First-principles data

HSE06 predicts that LaScGeO5 (C2/c) has a clamped-ion dielectric permittivity ε(∞) of 3.63, an index of refraction (n) of 1.91, a birefringence magnitude of 0.095, a reflectance R (hν < Eg) of 0.097 and an electronic polarizability volume of 12.1 Å³ per formula unit.
r2SCAN+U gives IrGaFeO6 (P-31c) (at 600 kelvin) a 100 × F_cubic/F_harmonic at classical thermal displacements of 20, a four-phonon scattering as a percentage of all scattering of heat-carrying phonons of 8 and a Wigner coherence term as a percentage of total κL of 15.